Within DFT-r2SCAN, a neutral Mo-on-Ir antisite (site 1 of 2) in Mo3RuIrPt in Amm2 (36-atom cell) is found to have an average DOS within approximately ±0.4 eV of the Fermi level of 0.768 states/eV per atom.
Sn$_{3}$Ge$_{2}$Si$_{7}$ in Cm was studied in HISS (remark: doubtful: the average over energy may be far from the value at the Fermi level itself, and can even change the other way), where its average DOS within approximately ±0.4 eV of the Fermi level equals 0.020 states/eV per atom.
Bi at the In position (Bi$_{\mathrm{In}}$) in B2 RhIn (site fraction 1/16) was studied in WC, where its average DOS within approximately ±0.4 eV of the Fermi level equals 0.590 states/eV per atom.
Within DFT-r2SCAN, Ti$_{2}$ZrMoC$_{4}$ in R3m is found to have an average DOS within approximately ±0.4 eV of the Fermi level of 0.265 states/eV per atom.
A neutral vacancy on the Sb sublattice (V$_{\mathrm{Sb}}$) in AgSbSe$_{3}$ in C2/m (30-atom supercell) was studied in DFT-r2SCAN, where its average DOS within approximately ±0.4 eV of the Fermi level equals 0.423 states/eV per atom.
A neutral vacancy on the Ti sublattice (V$_{\mathrm{Ti}}$) (site 2 of 5) in Ti$_{12}$PtIn$_{3}$ in P4/mmm (32-atom supercell) was studied in r2SCAN+SOC, where its average DOS within approximately ±0.4 eV of the Fermi level equals 1.216 states/eV per atom.
Within vdW-DF2, InAl$_{2}$N$_{2}$As in Cm is found to have an average DOS within approximately ±0.4 eV of the Fermi level of 0.059 states/eV per atom.
Within rev-vdW-DF2, monoclinic tantalum(IV) telluride in C2/m is found to have an average DOS within approximately ±0.4 eV of the Fermi level of 0.435 states/eV per atom.
A neutral O interstitial defect (O$_{\mathrm{i}}$) in TiFe$_{2}$Al in P4/mmm (32-atom supercell) was studied in DFT-r2SCAN (remark: doubtful: the cells may be in different spin or electronic states, so their differences needn't come from the stated change), where its average DOS within approximately ±0.4 eV of the Fermi level equals 0.485 states/eV per atom, its near-E$_{F}$ spin polarization equals -17.16 %, its total spin moment per cell equals 8.121 μ_B and its max. atomic spin moment m$_{s}$ equals 2.152 μ_B.
AlB2-type MgB2 in P6/mmm was studied in r2SCAN+rVV10, where its average DOS within approximately ±0.4 eV of the Fermi level equals 0.205 states/eV per atom.
As at the P position (As$_{\mathrm{P}}$) (4-fold site) in BaCu$_{2}$P$_{2}$ in Cmme (site fraction 1/12) was studied in DFT-r2SCAN, where its average DOS within approximately ±0.4 eV of the Fermi level equals 0.351 states/eV per atom.
Neutral Ta on the Hf site (Ta$_{\mathrm{Hf}}$) in HfTa$_{2}$C$_{2}$ in Immm (35-atom supercell) was studied in TASK, where its average DOS within approximately ±0.4 eV of the Fermi level equals 0.286 states/eV per atom.